Simulation summary

Within r2SCAN meta-GGA, SrCuAs [I4_1md, No. 109] is found to have a lattice constant a of 4.277 Å and a lattice constant c of 14.64 Å.

Within DFT (PBEsol), Hf4NbC2N3 (010) [Cm, No. 8] (9.0 Å thick film) is found to have a surface energy of 1.76 J/m².

Within r²SCAN+SOC, Hf2GaC (11-20) [R-3m, No. 166] (9.8 Å thick film) (remark: doubtful: it includes the strain energy of another functional's geometry) is found to have a surface energy of 2.53 J/m².

Within HSE12s, YPd6Sb4 [P-6m2, No. 187] is found to have a density of states within about 0.4 eV of the Fermi level of 0.337 states/eV per atom.

Within DFT (PBEsol), W_{Au} in L12 AuCu3 [Pm-3m, No. 221] (1/8 substitution) is found to have a density of states within about 0.4 eV of the Fermi level of 0.388 states/eV per atom.

Ag_{Pt} (site 1 of 2) in RhPt4Cu7 [P-3m1, No. 164] (with 25% silver) was studied in WC, where its density of states within about 0.4 eV of the Fermi level equals 0.532 states/eV per atom.

Within HSE06 hybrid DFT, V_{Sc}^0 (site 5 of 5) in Sc12GaAl3 [P4/mmm, No. 123] (32 atoms per supercell) is found to have a density of states within about 0.4 eV of the Fermi level of 1.028 states/eV per atom.

S [C222_1, No. 20] was studied in r²SCAN+D3(BJ) (remark: doubtful: it relaxed to a cell whose proportions differ from the given one's by over 8%), where its mean electron mass equals 0.64 electron masses.

Within vdW-DF-cx, Ni3AuZn2 (110) [P4/mmm, No. 123] (7.9 Å thick film) (remark: doubtful: it includes the strain energy of another functional's geometry) is found to have a surface energy of 2.11 J/m².

Sc4IrCu2Zn (10-10) [R-3m, No. 166] (4.0 Å thick film) was studied in r²SCAN+D3(BJ)-ATM, where its density of states within about 0.2 eV of the Fermi level equals 0.924 states/eV per atom.

Within r²SCAN+D3(BJ), As substituting for P in AuPSe4 [P-1] (1 in 6) is found to have a lattice constant a of 6.011 Å, a lattice constant b of 7.326 Å, a lattice constant c of 8.082 Å, a mean distance from the doped site to its 4 nearest neighbours of 2.333 Å and a change in volume per atom of 0.409 %.

Within DFT (PBEsol), Ti3Zn2Ga [P4/mmm, No. 123] is found to have a density of states within about 0.2 eV of the Fermi level of 0.956 states/eV per atom, a shear modulus (Hill average) of 55.65 GPa, a Young's modulus (Hill average) of 145.3 GPa, an elastic constant C11 of 154.0 GPa, an elastic constant C12 of 110.4 GPa and an elastic constant C13 of 105.3 GPa.

Li2HgHF6 [C2/m, No. 12] was studied in PET-MAD-S 1.6 (machine-learned potential), where its bulk modulus equals 51 GPa.

Bi_{Mo} in rhombohedral MoS2 (1/12 substitution) was studied in PBE0-1/3, where its net spin moment of the cell equals 1 μB.

Ta_{Zr} in BaZrO3 [Imma, No. 74] (1/8 substitution) was studied in OFR2 (remark: doubtful: it includes the strain energy of another functional's geometry), where its substitution energy equals 2.18 eV.

Within DFT (PBEsol), the (110) surface of CoNi5Cu4 [P4/mmm] (3.5 Å film) is found to have a net moment of 0.46 μB per atom.